DFT results

the TiScGe4(010) surface in Amm2, No. 38 (film 7.5 angstroms in thickness) was studied in HSE06 hybrid DFT, where its WF equals 4.27 eV. Within r2SCAN meta-GGA, Au3InAg12 in Fmm2, No. 42 is found to have a ΔHf of -0.05 eV atom⁻¹. A Zn atom occupying a Ni lattice site in NiZr2LaN4 in Cmcm, No. 63 (1 of 4 replaced) was studied in PET-OMat-S (machine-learned potential), where its substitution energy equals -0.02 eV. MoTiS2Te2 in P-6m2, No. 187 was studied in rev-vdW-DF2, where its density of states N(E) averaged over approximately EF ± 0.4 eV equals 0.670 states/eV per atom. Au substituting for Co in CoTe in P4/nmm (1 in 16) was studied in MS1, where its density of states N(E) averaged over approximately EF ± 0.4 eV equals 0.727 states/eV per atom. Within DFT (PBEsol), the (100) surface of MoCoP in Pnma (11.5 Å film) is found to have a WF of 4.97 eV. Within PET-OMat-S (machine-learned potential), Ga3AlNi4Mn4Nb4 in P-43m, No. 215 is found to have an atomic volume of 13.5 Å³ per atom. An As atom occupying a S lattice site in a sheet of TiHf2S2Se4 (1 of 6 replaced) was studied in HSE06 hybrid DFT (remark: doubtful), where its WF equals 6.18 eV.